Simulation summary

| Formula | Space group | Case | Theory | Remark | Total reaction energy per atom removed [eV] |
|---|---|---|---|---|---|
| NiF2(110) | - | reaction Ni* + 2 F* + 2 HBr(g) → Ni vacancy + NiBr2(g) + 2 HF(g) at a top Ni atom (originally bonded to 5 F), 1.20 nm² cell | RPBE//r2SCAN+rVV10 | r2SCAN+rVV10 missed its lab check on which materials etch | 1.26 |
| hexacoordinate site on the (01$\bar{1}$2) face of GaF$_3$ | - | reaction Ga* + 3 F* + HNMe2(g) → Ga vacancy + GaF2(NMe2)(g) + HF(g) at a top Ga atom (originally bonded to 6 F), cell area 2.01 nm² | ωB97M-V//r2SCAN+rVV10 | r2SCAN+rVV10 missed its lab check on which materials etch | 4.60 |
| bulk CaF2 | Fm-3m | etch reaction CaF2(s) + 2 HNMe2(g) → Ca(NMe2)2(g) + 2 HF(g) | HSE06-D3(BJ)//r2SCAN+rVV10 | only r2SCAN+rVV10 has a lab check's verdict | 7.81 |
| solid CuCl | F-43m | etch reaction CuCl(s) + PEt3(g) → CuCl(PEt3)(g) | r2SCAN+rVV10 | - | -0.10 |
| a-ZrF$_4$ | - | reaction Zr* + 4 F* + 3 CH3OH(g) → Zr vacancy + ZrF(OCH3)3(g) + 3 HF(g) at a top Zr atom (originally bonded to 6 F), cell area 1.39 nm² | HSE06-D3(BJ)//r2SCAN+rVV10 | r2SCAN+rVV10 missed its lab check on which materials etch; one site of one small amorphous model | 3.94 |
| solid CrF$_3$ | R-3c | etch reaction CrF3(s) + 2 HCl(g) → CrFCl2(g) + 2 HF(g) | r2SCAN+rVV10 | - | 3.52 |
| solid CaO | Fm-3m | etch reaction CaO(s) + 2 HCl(g) + CO(g) → CaCl2(CO)(g) + H2O(g) | r2SCAN+rVV10 | - | 0.55 |
| solid YF$_3$ | Pnma | etch reaction YF3(s) + 2 PMe3(g) → YF3(PMe3)2(g) | rev-vdW-DF2//r2SCAN+rVV10 | only r2SCAN+rVV10 has a lab check's verdict | 2.18 |
| InF$_3$ surface with (01$\bar{1}$2) orientation | - | reaction In* + 3 F* + en(g) → In vacancy + InF3(en)(g) (en = ethylenediamine) at a top In atom (originally bonded to 6 F), cell area 1.17 nm² | RPBE//r2SCAN+rVV10 | not checked against measurements | 1.78 |
| (111)-oriented bixbyite Y$_2$O$_3$ with a clean surface | - | reaction Y* + 3 HCl(g) + 2 THF(g) → Y vacancy holding 3 H + YCl3(THF)2(g) at a top Y atom (originally bonded to 5 O), cell area 1.94 nm² | r2SCAN+rVV10 | not checked against measurements | -3.03 |
| In$_2$O$_3$(111) (bixbyite, Ia-3, fluorinated surface, 3.4 F/nm²) | - | reaction In* + 3 F* + H2O(g) → In vacancy + InF2(OH)(g) + HF(g) at a top In atom (originally bonded to 3 O and 3 F), cell area 1.78 nm² | r2SCAN+rVV10 | this method missed its lab check on which materials etch | 6.89 |
| solid LaCl$_3$ | P63/m | etch reaction LaCl3(s) + dmpe(g) → LaCl3(dmpe)(g) (dmpe = 1,2-bis(dimethylphosphino)ethane) | rev-vdW-DF2//r2SCAN+rVV10 | only r2SCAN+rVV10 has a lab check's verdict | 1.36 |
| fluorinated rutile SnO$_2$ (110) facet with 9.3 × 10¹⁴ F atoms/cm² | - | reaction Sn* + 4 F* + Hdmae(g) → Sn vacancy + SnF3(dmae)(g) + HF(g) (dmae = 2-dimethylaminoethoxide) at a top Sn atom (originally bonded to 5 O and 1 F), cell area 1.29 nm² | r2SCAN+rVV10 | this method missed its lab check on which materials etch; sensitive to the slab's thickness | 5.06 |
| solid PbF$_2$ | Fm-3m | etch reaction PbF2(s) + 2 pyridine(g) → PbF2(py)2(g) (py = pyridine) | r2SCAN+rVV10 | - | 0.95 |
| five-coordinate site of FeF$_3$(01$\bar{1}$2) | - | reaction Fe* + 3 F* + 3 Hacac(g) → Fe vacancy + Fe(acac)3(g) + 3 HF(g) at a top Fe atom (originally bonded to 5 F), cell area 1.33 nm² | HSE06-D3(BJ)//r2SCAN+rVV10 | r2SCAN+rVV10 missed its lab check on which materials etch; another spin state is close in energy | 3.22 |
| fluorinated ($\bar{1}$11) surface of monoclinic HfO$_2$ with 18.3 F atoms per nm² | - | reaction Hf* + 4 F* + 4 HCOOH(g) → Hf vacancy + Hf(HCOO)4(g) + 4 HF(g) at a top Hf atom (originally bonded to 6 F; already out on the surface, 6.3 Å from its lattice site), 1.31 nm² supercell with the surface rebuilt | rev-vdW-DF2//r2SCAN+rVV10 | r2SCAN+rVV10 missed its lab check on which materials etch; the last uptake includes an O atom's return to its site; the surface has many rebuilt forms, and lower ones may exist; the surface is metastable, as it has a lower form | 2.93 |